- La5OsS3Cl (Cm, No. 8), NSP calculation: r²SCAN bulk modulus B 60 GPa
- YCoGa5 (P4/mmm, No. 123): r²SCAN bulk modulus B 96 GPa
- ErMgSn (I4/mmm, No. 139): GGA-PBE bulk modulus B 59 GPa
- NaNi4P3 (P4/mmm): r²SCAN bulk modulus B 144 GPa